{"formula": "Ca₂Co₂BSi", "sg": "Immm, no. 71", "case": "(100) plane strained biaxially by -2%", "xc": "r2SCAN", "longest B–neighbour distance in the first coordination sphere [angstrom]": 1.789, "strain perpendicular to the (100) plane [%]": 1.695}
{"formula": "B₂S₃", "sg": "Cmc2₁, no. 36", "case": "under uniaxial strain of -0.5% in the [100] direction", "xc": "r2SCAN", "longest B–neighbour distance in the first coordination sphere [angstrom]": 1.986, "avg. transverse strain εT [%]": 0.071}
{"formula": "B₄P₃N", "sg": "Imm2, no. 44", "xc": "r²SCAN+rVV10", "longest B–neighbour distance in the first coordination sphere [angstrom]": 1.823}
{"formula": "B3As2Sb", "sg": "Imm2", "case": "+1.5% uniaxial strain along [010]", "xc": "PBEsol", "longest B–neighbour distance in the first coordination sphere [angstrom]": 2.275, "avg. transverse strain εT [%]": -0.226}
{"formula": "Ag₂B₂SeTe₃", "sg": "C2, no. 5", "case": "(001) plane strained biaxially by +1.5%", "xc": "r2SCAN", "longest B–neighbour distance in the first coordination sphere [angstrom]": 2.323, "strain perpendicular to the (001) plane [%]": -1.499}
{"formula": "CrB-type NiB", "xc": "r2SCAN", "longest B–neighbour distance in the first coordination sphere [angstrom]": 1.783}
{"formula": "AlB2N3", "sg": "Imm2", "case": "at 10 GPa", "xc": "r2SCAN", "longest B–neighbour distance in the first coordination sphere [angstrom]": 1.619, "volume change [%]": -3.025}
{"formula": "AlB₃N₄", "sg": "Cm, no. 8", "case": "under uniaxial strain of +1.6% in the [100] direction", "xc": "r²SCAN+rVV10", "longest B–neighbour distance in the first coordination sphere [angstrom]": 1.475, "avg. transverse strain εT [%]": -0.086}
{"formula": "BN", "sg": "Fmm2, no. 42", "xc": "r²SCAN+rVV10", "longest B–neighbour distance in the first coordination sphere [angstrom]": 1.445}
{"formula": "AlBN₂", "sg": "Pmc2₁, no. 26", "xc": "r2SCAN", "longest B–neighbour distance in the first coordination sphere [angstrom]": 1.685}
{"formula": "Mo2CoB2", "sg": "Immm", "case": "+1% biaxial strain in the (001) plane", "xc": "r2SCAN", "longest B–neighbour distance in the first coordination sphere [angstrom]": 2.088, "strain perpendicular to the (001) plane [%]": -0.644}
{"formula": "InAlB₂P₄", "sg": "Pmm2, no. 25", "case": "under 7.5 GPa pressure", "xc": "HSE06", "longest B–neighbour distance in the first coordination sphere [angstrom]": 2.036, "volume change [%]": -5.844}